HSE predicts that a nanosheet of GeInSbTe₄ (in the unit cell of GeBiSbTe₄) (remark: doubtful) has an electron affinity of 4.82 eV. DFT-LDA predicts that a nanosheet of GeSb₂Se₄ (remark: doubtful) has an electron affinity of 5.65 eV. HSE06@PBE gives a nanosheet of Ge₃Si₃P₄As₂ (ε_biax = +4% in plane) (remark: doubtful) an electron affinity of 3.83 eV. optB86b-vdW gives a nanosheet of titanium tin fluoride TiSnF₈ (ε_biax = +1% in plane) an electron affinity of 6.93 eV. GGA-PBE predicts that a nanosheet of indium sulfide InS (in the unit cell of InSe) has an electron affinity of 5.10 eV. r²SCAN predicts that a nanosheet of vanadium chromium chloride VCrCl₆ (-1% in-plane uniaxial strain perpendicular to the shortest lattice vector) has an electron affinity of 5.75 eV. rSCAN predicts that a nanosheet of SnSSe (remark: doubtful) has an electron affinity of 5.92 eV. GGA-PBE gives a nanosheet of ordered MoS₀.₅Se₁.₅ (ε_biax = -1.5% in plane) (remark: doubtful) an electron affinity of 4.00 eV. HSEsol gives a nanosheet of BiSbSTe₂ (remark: doubtful) an electron affinity of 5.11 eV. HSEsol predicts that a nanosheet of HfNI (ε_biax = -1% in plane) has an electron affinity of 3.76 eV. r²SCAN+SOC gives a nanosheet of gallium sulfide GaS an electron affinity of 3.50 eV. GGA-PBEsol gives a nanosheet of sodium niobium chloride NaNbCl₆ (ε_biax = +1.5% in plane) an electron affinity of 5.33 eV. GGA-PBE predicts that a sheet of SnS2 has an electron affinity of 5.37 eV. GGA-PBE gives a nanosheet of Ga₄N₃Cl₃ (remark: doubtful) an electron affinity of 4.66 eV. DFT-LDA gives a nanosheet of Sn₃S₂Se₄ (remark: doubtful) an electron affinity of 5.38 eV. DFT-LDA gives a nanosheet of BiSb₃Se₃Te₃ (+2% in-plane uniaxial strain perpendicular to the shortest lattice vector) (remark: doubtful) an electron affinity of 5.11 eV.